DFT results

monoclinic Ba2CuAgO3 in Cm, monoclinic; DFT (r2SCAN); mean distance from Cu to its 2 nearest neighbours 1.794 Å; mean distance from Ag to its 2 nearest neighbours 2.019 Å
Cs2Mg2CuAgSe4 in C2/m; hybrid DFT (HSE06); mean distance from Cu to its 2 nearest neighbours 2.279 Å; mean distance from Ag to its 2 nearest neighbours 2.493 Å
CuAgN2C2O2 in C2/m; HSE06+D3; mean distance from Cu to its 2 nearest neighbours 1.889 Å
monoclinic Gd3Cu2AgO6 in C2/m, monoclinic; DFT-PBEsol; mean distance from Cu to its 2 nearest neighbours 1.811 Å; mean distance from Ag to its 2 nearest neighbours 1.988 Å
Cu3Ag3O2 in P1; DFT (r2SCAN); mean distance from Cu to its 2 nearest neighbours 2.031 Å
Ba2Cu3AgO4 in C2/m; hybrid DFT (HSE06); mean distance from Cu to its 2 nearest neighbours 1.831 Å; mean distance from Ag to its 2 nearest neighbours 2.090 Å